First-principles data

Formula, Space group, System, Method, Remark, E_vac − E_VBM (semilocal DFT) [eV], Electron affinity (semilocal DFT) [eV]
Mg1 Se4 Zn3 (1 1 0) surface, I-42m, -, r2SCAN+rVV10, -, 6.12, 3.93
Cl12 Rb4 Sb1 Tl1 (1 0 1) surface, P4/mmm, -, r2SCAN+rVV10, -, 6.54, 5.44
cubic BaZrO3, Pm-3m, (100) surface, r2SCAN+rVV10, from the mean of two faces 1.6 eV apart, 4.86, 1.12
Cl3 Cu1 Mn1 (0001) surface, R-3, -, r2SCAN+U+rVV10, -, 5.90, 3.12
Cs2TeO4, Pnma, (001) surface, r2SCAN+D3, -, 5.83, 2.04
calcium pyrotantalate (1 1 0) surface, Fd-3m, -, r2SCAN+rVV10, a learned potential puts a cut that couldn't be used 0.35 J/m² lower, 3.93, 1.16
Ge1 In1 Te3 (0001) surface, R-3, -, r2SCAN+rVV10, -, 5.41, 4.69
orthorhombic LaScO3, Pnma, "(100) surface, against: SiC", DFT-r2SCAN, -, 6.19, 1.69
CdZn3S4, I-42m, "(110) surface, against: water", r2SCAN+rVV10, -, 6.31, 4.02
Ba3 Nb2 O9 Sr1 (0001) surface, P63/m, -, DFT-r2SCAN, -, 3.57, -0.69
Br2 Er2 O5 Sr3 (0 0 1) surface, I4/mmm, atoms: as cut, DFT-r2SCAN, 4f levels left out, 6.34, 2.27
Cu2CdSiSe4, I-42m, (001) surface, r2SCAN+rVV10, -, 4.84, 4.07